First-principles data

gas-phase reaction ZnMe2(SMe2) → ZnMe2 + Me2S by PBE0-D3(BJ) -> Zn-S distance to the leaving ligand in the reactant 2.801 Å, total Wiberg-Mayer bond order to the leaving ligand 0.07, relaxed force constant of the bond that breaks 13 N/m, Bader charge on the leaving ligand in the reactant 0.06 e, electronic dissociation energy to unrelaxed fragments 36 kJ/mol
gas-phase reaction Zn(SH)2 → Zn(SH) + SH by PBE0-D3(BJ) -> Zn-S distance to the leaving ligand in the reactant 2.144 Å, total Wiberg-Mayer bond order to the leaving ligand 0.58, relaxed force constant of the bond that breaks 220 N/m, Bader charge on the leaving ligand in the reactant -0.43 e, electronic dissociation energy to unrelaxed fragments 355 kJ/mol